DFT results

zinc blende InP [F-43m], Ti dopant on an In site; r²SCAN+rVV10; nearest-neighbor Ti-P distance (charge state +1): 2.42 Å; displacement of Ti from the lattice site in charge state +1: 0.06 Å; nearest-neighbor Ti-P distance (charge state 0): 2.45 Å; displacement of Ti from the lattice site in charge state 0: 0.06 Å